First-principles data

Task: estimate the PET-MAD-S 1.6 (machine-learned potential) result for InGaN2 (P3m1) (at 2 GPa).
Answer: volume per atom 13.3 Å3/atom

Task: estimate the DFT-PBEsol result for V$_6$FePt (Pm$\bar{3}$).
Answer: density of electronic states g(E) within roughly 0.2 eV on either side of the Fermi level 0.716 states/eV per atom

Q: What does DFT (r2SCAN) give for CoNiSi$_4$ (C2/m) (-4.5% biaxial strain parallel to (010))?
A: The density of electronic states g(E) within roughly 0.4 eV on either side of the Fermi level is 0.181 states/eV per atom.

Task: estimate the DFT (r2SCAN) result for Sc$_3$C$_2$Cl (P$\bar{3}$m1).
Answer: volume per atom 15.1 Å3/atom

Q: What does LAK give for SrHfRu$_2$Ge$_2$ (Pmn2$_1$)?
A: The density of electronic states g(E) within roughly 0.4 eV on either side of the Fermi level is 0.542 states/eV per atom.

Task: estimate the DFT-PBEsol result for CaPdO2 (Imma) (on the lattice of PbPdO2).
Answer: computed band gap 0.29 eV

Task: estimate the DFT-PBE result for Hf$_3$NbN$_4$ (R$\bar{3}$m).
Answer: unit cell dimension a 3.196 Å, c 31.18 Å, D$_{calc}$ 12.36 g cm⁻³ and ⟨d$_{NN}$⟩ 2.246 Å

Q: What does MACE-MPA-0 (machine-learned potential) give for YNbCoAu (Amm2)?
A: The volume per atom is 19.1 Å3/atom.